AM05 run on Nb3RuCN2 [I4mm], at 6 GPa finished: D(E) averaged from about 0.2 eV below to about 0.2 eV above EF = 0.551 states/eV per atom
LDA run on W [Im-3m] finished: D(E) averaged from about 0.2 eV below to about 0.2 eV above EF = 0.479 states/eV per atom, Fermi velocity averaged over the Fermi surface = 8.405 10⁵ m/s, VRH shear modulus G = 159.4 GPa, isotropic Young's modulus in the Voigt–Reuss–Hill (VRH) scheme = 413.1 GPa, single-crystal elastic constant C11 = 566.2 GPa, single-crystal elastic constant C12 = 222.5 GPa [experimental value: shear modulus 152 GPa (single crystal, same in all crystal directions), Young's modulus 400 GPa (wire), C11 501 GPa (cubic, single crystal, 293 K), C12 205 GPa (single crystal, 293 K)]
LAK run on L11 NiCu [R-3m] (remark: doubtful) finished: D(E) averaged from about 0.2 eV below to about 0.2 eV above EF = 0.712 states/eV per atom, near-EF spin polarization = -58.34 %, highest spin magnetic moment among all atomic sites = 0.612 μB
r2SCAN run on MoCo2B4 [Immm] finished: D(E) averaged from about 0.2 eV below to about 0.2 eV above EF = 0.249 states/eV per atom